Calculated properties

formula & space group & functional & result \\
\hline
Ti3Ni5P4 & Pm, monoclinic & DFT (r2SCAN) & second-order elastic constant C46 -6.5 GPa \\
Ba8As4Br3Cl & R-3m, rhombohedral & r²SCAN+rVV10 & Br 4p PDOS per atom integrated over occupied states 5.8; centre of gravity of the occupied Br 4p states with respect to the top of the valence band -4.25 eV; Cl 3p PDOS per atom integrated over occupied states 5.8; centre of gravity of the occupied Cl 3p states with respect to the top of the valence band -4.48 eV \\
InAl2B28 & P1, triclinic & DFT (r2SCAN) & second-order elastic constant C24 45.0 GPa; second-order elastic constant C25 8.2 GPa; second-order elastic constant C26 16.0 GPa; second-order elastic constant C34 16.1 GPa; second-order elastic constant C35 -31.0 GPa; second-order elastic constant C36 5.8 GPa \\
luzonite-type In0.25Ga0.75P & - & DFT (r2SCAN) & ⟨V_Bader⟩(In) 20.4 Å3; ⟨V_Bader⟩(Ga) 15.1 Å3; ⟨V_Bader⟩(P) 26.7 Å3 \\
Zn2NpO2(PO4)2 & C2/m, monoclinic & r²SCAN+U & energy above the convex hull 0.0 meV per atom; density ρ 5.14 g/cm^3 \\
CsCaDyBr6 & P-31c, trigonal & r²SCAN+rVV10 & effective hole mass parallel to the ab plane 4.2 m0; hole effective mass along c 9.9 m0 \\
EuHf(PO4)2 & C2/m, monoclinic & DFT (r2SCAN) & VBM offset between the two spin channels 4.56 eV; fully spin-polarised energy range at the bottom of the conduction band 0.10 eV \\
ScTaFe2 & Fm-3m, cubic & DFT (r2SCAN) & d ln μ/d ln V of the magnetic moment μ 10.1; bulk modulus 121 GPa \\
CoPd4Pt4 & I4/mmm & DFT (r2SCAN) & 450 nm reflectance 67 %; 550 nm reflectance 70 %; 633 nm reflectance 71 %; 650 nm reflectance 72 % \\
Mg8Al & I4/mmm, tetragonal & DFT (r2SCAN) & width of the photon-energy range with hyperbolic dispersion 0.00 eV; absorptive part ε_2 of the interband dielectric function averaged from 800 to 2500 nm 64 \\
La6IrPt5 & C2/m, monoclinic & DFT (r2SCAN) & N(E_F) including spin-orbit coupling 0.49 per eV per atom; cohesive energy with SOC 5.70 eV atom⁻¹ \\
BaPdHfSe3 & Cmcm, orthorhombic & hybrid DFT (HSE06) & calculated band gap E_g 0.48 eV \\